DFT results

When N diffusion along the coincidence interface of Ir(111) with two sheets of graphene (matched at 13:16 surface cells, rotated by 13.9°, graphene strained by -0.5% and -0.5%) is calculated with rev-vdW-DF2 (remark: the same calculation in r2SCAN missed its lab check; an idealized interface), the substitutional N energy relative to the most stable N site there is 1.31 eV and the ΔE(N_i) relative to the most stable N state there is 0.00 eV.

When N diffusion along the Σ3 (111)[1-10] symmetric tilt grain boundary in bcc Ta is calculated with RPBE (remark: the same calculation in r2SCAN missed its lab check), the substitutional N energy relative to the most stable N site there is 0.85 eV and the ΔE(N_i) relative to the most stable N state there is 0.00 eV.

When N diffusion along the coincidence interface of Cu(111) with N-terminated TiN(111) (matched at 4:3 surface cells, rotated by 30°, TiN strained by -2.4% and -2.4%) is calculated with r2SCAN (remark: this method missed its lab check; an idealized interface), the substitutional N energy relative to the most stable N site there is 0.16 eV and the ΔE(N_i) relative to the most stable N state there is 0.00 eV.